DFT results

Zn11Y in I4_1/amd by DFT (r2SCAN) → CIE L* 86, redness (a*) -2, b* -2, C* 3